Calculated properties

compound; system; theory; remark; quadrupole coupling C_Q of ¹⁷O [MHz]
In-Ga-Zn oxide (amorphous, 1:1:2 metal atomic ratio); "O atom (bonded to 2 Ga and 1 Zn; 3.35 Å from the defect) at an O vacancy (charge +2; the missing O was bonded to 2 Ga and 1 Zn; nearest metals Zn at 2.6 Å, Ga at 2.9 Å, Ga at 3.0 Å, Zn at 3.1 Å and Zn at 3.2 Å)"; LAK on r2SCAN geometries; "such values missed their lab check; a learned potential made the glass; includes a lasting rearrangement of the glass"; 5.23